With LAK on r2SCAN geometries, we obtain for a Zn atom (bonded to 4 O; 3.61 Å from the defect) at an O vacancy holding one H (charge -1; as H on metal; the missing O was bonded to 2 Ga and 1 Zn; nearest metals Ga at 1.6 Å, Zn at 1.6 Å, Ga at 1.9 Å, Zn at 3.6 Å and Ga at 3.8 Å) in a-InGaZnO4 (remark: such values missed their lab check; a learned potential made the glass; metals trap two of the electrons, and in HSE06 such forms are almost never as stable as charge +1; includes a lasting rearrangement of the glass) a ⁶⁷Zn C_Q of 17.5 MHz.
With LAK on r2SCAN geometries, we obtain for a Zn atom (bonded to 4 O; 3.32 Å from the defect) at an O vacancy (charge +2; the missing O was bonded to 4 Zn; nearest metals Zn at 2.0 Å, Zn at 2.1 Å, Zn at 2.2 Å, Zn at 2.8 Å and Zn at 3.3 Å) in a-In–Ga–Zn–O with cation ratio In:Ga:Zn = 1:1:4 (remark: such values missed their lab check; a learned potential made the glass) a ⁶⁷Zn C_Q of -20.0 MHz.
Calculations on a Zn atom (bonded to 4 O; 3.39 Å from the defect) at an O vacancy holding one H (charge +1; as H on metal; the missing O was bonded to 1 In, 1 Ga and 2 Zn; nearest metals Zn at 1.6 Å, In at 2.0 Å, Ga at 2.5 Å, Zn at 3.1 Å and Zn at 3.3 Å) in a-In–Ga–Zn–O with cation ratio In:Ga:Zn = 1:1:2 with HSE06 on r2SCAN geometries (remark: such values missed their lab check; a learned potential made the glass; includes a lasting rearrangement of the glass) yield a ⁶⁷Zn C_Q of 25.5 MHz.
Calculations on a Zn atom (bonded to 4 O; 3.64 Å from the defect) at an O vacancy holding two H (charge 0; as two H on metals; the missing O was bonded to 2 Ga and 1 Zn; nearest metals Ga at 1.7 Å, Zn at 1.9 Å, Ga at 2.9 Å, Zn at 3.4 Å and Zn at 3.6 Å) in amorphous gallium zinc oxide with an atomic Ga:Zn ratio of 1:5 with r2SCAN (remark: such values missed their lab check; a learned potential made the glass; includes a lasting rearrangement of the glass) yield a ⁶⁷Zn C_Q of -18.1 MHz and an asymmetry η_Q of the quadrupole coupling tensor of 0.30.
Calculations on a Zn atom (bonded to 5 O; 3.06 Å from the defect) at interstitial H (charge -1; as H on metal; nearest metals Ga at 1.6 Å, Ga at 2.3 Å, Zn at 2.6 Å, Zn at 3.1 Å and Zn at 3.3 Å) in a-In–Ga–Zn–O with cation ratio In:Ga:Zn = 1:3:6 with LAK on r2SCAN geometries (remark: such values missed their lab check; a learned potential made the glass; usually not the lowest form at this charge) yield a ⁶⁷Zn C_Q of 21.4 MHz.
With r2SCAN, we obtain for a Zn atom (bonded to 5 O; to 4 O without the defect; 3.70 Å from the defect) at interstitial H (charge -1; as H on metal; nearest metals Zn at 1.6 Å, Zn at 1.9 Å, In at 2.7 Å, Zn at 2.9 Å and Zn at 2.9 Å) in amorphous In-Zn oxide (In:Zn = 1:3) (remark: such values missed their lab check; a learned potential made the glass; usually not the lowest form at this charge; includes a lasting rearrangement of the glass) a ⁶⁷Zn C_Q of -23.3 MHz and an asymmetry η_Q of the quadrupole coupling tensor of 0.41.
With r2SCAN, we obtain for a Zn atom (bonded to 4 O at 1.89 to 2.01 Å) in amorphous In-Zn oxide (In:Zn = 1:1) (defect-free, quenched sample 4) (remark: such values missed their lab check; a learned potential made the glass) a ⁶⁷Zn C_Q of 25.9 MHz and an asymmetry η_Q of the quadrupole coupling tensor of 0.46.
Calculations on a Zn atom (bonded to 3 O at 1.80 to 1.97 Å) in a-In–Ga–Zn–O with cation ratio In:Ga:Zn = 4:2:3 (quenched, defect-free, sample ID 1) with r2SCAN (remark: such values missed their lab check; a learned potential made the glass) yield a ⁶⁷Zn C_Q of 51.3 MHz and an asymmetry η_Q of the quadrupole coupling tensor of 0.76.
Calculations on a Zn atom (bonded to 5 O; 2.65 Å from the defect) at an O vacancy holding one H (charge -1; as H on metal; the missing O was bonded to 2 In and 1 Ga; nearest metals In at 1.9 Å, Ga at 2.1 Å, In at 2.3 Å, Zn at 2.7 Å and Zn at 3.2 Å) in a-In–Ga–Zn–O with cation ratio In:Ga:Zn = 2:1:1 with HSE06 on r2SCAN geometries (remark: such values missed their lab check; a learned potential made the glass; it may ionize in a larger cell; metals trap two of the electrons, and in HSE06 such forms are almost never as stable as charge +1) yield a ⁶⁷Zn C_Q of -4.2 MHz.
Calculations on a Zn atom (bonded to 4 O; 3.10 Å from the defect) at interstitial H (charge -1; as H on metal; nearest metals Zn at 1.6 Å, Zn at 1.8 Å, Zn at 2.3 Å, Zn at 3.1 Å and In at 3.3 Å) in amorphous indium zinc oxide with an atomic In:Zn ratio of 1:2 with HSE06 on r2SCAN geometries (remark: such values missed their lab check; a learned potential made the glass; usually not the lowest form at this charge; includes a lasting rearrangement of the glass) yield a ⁶⁷Zn C_Q of 30.1 MHz.
With HSE06 on r2SCAN geometries, we obtain for a Zn atom (bonded to 4 O; 3.16 Å from the defect) at interstitial H (charge +1; as a hydroxyl; nearest metals In at 2.6 Å, In at 2.6 Å, In at 2.7 Å, Ga at 2.8 Å and Ga at 2.9 Å) in a-In–Ga–Zn–O with cation ratio In:Ga:Zn = 3:1:2 (remark: such values missed their lab check; a learned potential made the glass) a ⁶⁷Zn C_Q of 27.7 MHz.
With r2SCAN, we obtain for a Zn atom (bonded to 4 O; 3.71 Å from the defect) at an O vacancy (charge +2; the missing O was bonded to 2 In and 2 Zn; nearest metals In at 2.5 Å, Zn at 2.6 Å, Zn at 2.6 Å, Zn at 2.6 Å and In at 2.7 Å) in a-In–Ga–Zn–O with cation ratio In:Ga:Zn = 5:1:6 (remark: such values missed their lab check; a learned potential made the glass) a ⁶⁷Zn C_Q of 14.2 MHz and an asymmetry η_Q of the quadrupole coupling tensor of 0.49.
Calculations on a Zn atom (neighbours O at 1.90, 1.93, 1.94 and 2.03 Å; nearest metal Zn at 2.90 Å; 2.32 Å from the defect) at interstitial H (charge +1; as a hydroxyl; nearest metals Zn at 2.3 Å, Zn at 2.6 Å, In at 2.6 Å, In at 2.6 Å and Ga at 2.8 Å) in a-In–Ga–Zn–O with cation ratio In:Ga:Zn = 5:1:3 with r2SCAN (remark: such values missed their lab check; a learned potential made the glass) yield a ⁶⁷Zn C_Q of 17.4 MHz and an asymmetry η_Q of the quadrupole coupling tensor of 0.09.
With HSE06 on r2SCAN geometries, we obtain for a Zn atom (bonded to 4 O; 3.89 Å from the defect) at an O vacancy (charge 0; the missing O was bonded to 3 In; nearest metals In at 1.8 Å, In at 1.9 Å, In at 2.5 Å, In at 3.2 Å and Zn at 3.5 Å) in a-In–Ga–Zn–O with cation ratio In:Ga:Zn = 2:1:2 (remark: such values missed their lab check; a learned potential made the glass) a ⁶⁷Zn C_Q of 25.3 MHz.
With LAK on r2SCAN geometries, we obtain for a Zn atom (bonded to 4 O; 3.06 Å from the defect) at interstitial H (charge -1; as a hydroxyl; nearest metals In at 2.4 Å, Zn at 2.6 Å, In at 2.8 Å, In at 2.8 Å and In at 3.1 Å) in a-In–Ga–Zn–O with cation ratio In:Ga:Zn = 4:1:1 (remark: such values missed their lab check; a learned potential made the glass; metals trap two of the electrons, and in HSE06 such forms are almost never as stable as charge +1; includes a lasting rearrangement of the glass) a ⁶⁷Zn C_Q of 47.7 MHz.
With LAK on r2SCAN geometries, we obtain for a Zn atom (bonded to 4 O; 3.10 Å from the defect) at interstitial H (charge -1; as H on metal; nearest metals Zn at 1.7 Å, Zn at 1.7 Å, Zn at 2.8 Å, Ga at 2.8 Å and Zn at 3.1 Å) in amorphous gallium zinc oxide with an atomic Ga:Zn ratio of 1:2 (remark: such values missed their lab check; a learned potential made the glass; usually not the lowest form at this charge) a ⁶⁷Zn C_Q of -24.3 MHz.
Calculations on a Zn atom (bonded to 5 O; 3.27 Å from the defect) at interstitial H (charge -1; as H on metal; nearest metals Ga at 1.6 Å, In at 2.5 Å, Zn at 3.3 Å, Zn at 3.3 Å and In at 3.3 Å) in a-In–Ga–Zn–O with cation ratio In:Ga:Zn = 2:2:1 with LAK on r2SCAN geometries (remark: such values missed their lab check; a learned potential made the glass; usually not the lowest form at this charge) yield a ⁶⁷Zn C_Q of -17.5 MHz.
With LAK on r2SCAN geometries, we obtain for a Zn atom (bonded to 4 O; 3.65 Å from the defect) at an O vacancy holding one H (charge +1; as H on metal; the missing O was bonded to 2 In, 1 Ga and 1 Zn; nearest metals In at 2.1 Å, In at 2.3 Å, Ga at 2.3 Å, Zn at 3.0 Å and Zn at 3.4 Å) in amorphous In-Ga-Zn oxide (In:Ga:Zn = 2:1:3) (remark: such values missed their lab check; a learned potential made the glass) a ⁶⁷Zn C_Q of -32.9 MHz.
With LAK on r2SCAN geometries, we obtain for a Zn atom (bonded to 4 O; 3.55 Å from the defect) at an O vacancy holding one H (charge +1; as H on metal; the missing O was bonded to 3 In; nearest metals In at 2.1 Å, In at 2.2 Å, In at 2.9 Å, In at 3.5 Å and Zn at 3.6 Å) in amorphous indium zinc oxide with an atomic In:Zn ratio of 1:5 (remark: such values missed their lab check; a learned potential made the glass) a ⁶⁷Zn C_Q of 25.2 MHz.
Calculations on a Zn atom (bonded to 4 O; to 5 O without the defect; 2.65 Å from the defect) at an O vacancy holding two H (charge +2; as one H on metal and a hydroxyl; the missing O was bonded to 2 In, 1 Ga and 1 Zn; nearest metals Ga at 1.7 Å, In at 2.2 Å, Zn at 2.6 Å, In at 2.7 Å and Ga at 3.7 Å) in a-In–Ga–Zn–O with cation ratio In:Ga:Zn = 1:3:2 with HSE06 on r2SCAN geometries (remark: such values missed their lab check; a learned potential made the glass) yield a ⁶⁷Zn C_Q of 27.3 MHz.